Simulation summary

At the G0W0 with spin-orbit coupling level, tetragonal Ba4 O1 Rb1 Sb3 (I4/mcm) shows a calculated E_gap of 1.93 eV.
At the r2SCAN level, cubic Ni1 Zn2 Zr1 (F-43m) shows a line resistivity at 8 nm linewidth and 300 K (square cross-section, r2SCAN) of 69.3 μΩ·cm.
According to HSE06 with spin-orbit coupling, hexagonal ordered K0.5Li1.5Bi (P63/mmc) has an E_g (HSE06+SOC) of 0.00 eV and a topological energy gap from the HSE06 hybrid functional of 0.00 eV.
According to r2SCAN+rVV10, tetragonal sodium aluminum bromide (I-42m) (remark: without LO-TO splitting) has a maximum zone-center phonon frequency (no LO-TO splitting) of 399 cm^-1.
According to PBEsol, hexagonal Cu1 Sc1 Sn1 (P63mc) has a phonon-limited electrical resistivity at 300 K in the lowest-resistivity direction of 14.98 μΩ·cm, a ρ_max/ρ_min over crystal directions of 2.77, an electron-phonon resistivity at 77 K in the Ziman approximation of 2.76 μΩ·cm, a relative temperature coefficient of the electron-phonon resistivity, d(ln ρ)/dT, at 300 K of 0.367 % per K, an electron momentum relaxation time at 300 K (Drude model) of 54.2 fs and an unscreened plasma energy ħω_p calculated with the PBEsol functional of 2.18 eV.
According to r2SCAN with spin-orbit coupling, hexagonal Bi1 Hg1 Pb1 (P-6m2) has a r2SCAN mean spin splitting at E_F of 192 meV.
At the PBEsol level, the (201) surface of Nb12AlSiSb2 (Fm-3) shows a specific surface energy of 2.25 J/m2.
At the r2SCAN level, cubic Rh4 Sr1 Yb1 (F-43m) (remark: the magnetic order is undecided) shows a largest atom-resolved magnetic moment of 0.36 μ_B, a magnetization of 0.00 T, an abs(P(E_F)) of 0.0 % and a lowest energy among non-FM spin configurations, referenced to FM of -0.6 meV per magnetic atom.
According to r2SCAN with the coupling to phonons, ZrTaC2 (R-3m) has a linear specific heat coefficient at the r2SCAN level of 4.05 mJ/(mol K²).
At the r2SCAN level, trigonal Na1 Nb1 O4 Zn1 (P3) shows a volume per atom of 11.7 Å³ per atom.
According to time-dependent LDA, orthorhombic Cl4 Li2 Mg1 (Cmmm) has a TDDFT principal electron energy-loss peak position of 19.5 eV.
At the HSE06 level, Rb4K6Tl5Cl15 (P4/mmm) shows a calculated smallest direct band-gap energy E_g,dir of 4.95 eV and a calculated E_g (with SOC) of 4.14 eV.
According to PBEsol, hexagonal Cd1 Ga1 La1 (P63mc) has a volume per atom of 24.5 Å³ per atom.
At the r2SCAN level, orthorhombic Br1 Cd1 Cl1 (Pnma) shows a calculated E_gap of 3.21 eV.
At the rev-vdW-DF2 level, orthorhombic Ba1 Cd2 (Imma) shows a ΔE_f of -0.38 eV/atom.
According to r2SCAN+rVV10, tetragonal barium tritelluride (P-421m) has a ΔE_f of -1.08 eV/atom.
At the r2SCAN level, orthorhombic ordered LiSb0.5As0.5 (P212121) shows a total magnetic moment per atom of 0.00 μB/atom.
At the HSE06 level, Hg2MoO2F4 (C2) shows a calculated E_gap of 3.07 eV.
According to HSE06, orthorhombic O7 Tl2 W2 (Amm2) has a calculated smallest direct band-gap energy E_g,dir of 2.50 eV.
According to DD-r2SCANH with spin-orbit coupling, tetrarooseveltite (bismuth orthoarsenate) has a calculated E_gap of 4.50 eV.
At the PBEsol level, trigonal As1 Ge1 La1 O6 (P312) shows a ΔE_f of -2.19 eV/atom.
At the isotropic Eliashberg theory in PBEsol level, ZrNb3C4 (P-3m1) shows an isotropic Migdal–Eliashberg critical temperature of 15.7 K.
At the linear response in PBEsol level, tetragonal In2 La5 Th1 (P4/mmm) shows an EPC constant λ of 1.36.
At the PBEsol level, tetragonal Ag2 K1 Sn2 (I4/mmm) shows a ΔE_f of -0.09 eV/atom.